First-principles data

SrNiCu2Ga4 (R-3m), Co on the Ni site, 1 out of 4; HSE; density of states within about 0.4 eV of the Fermi energy: 0.295 states/eV per atom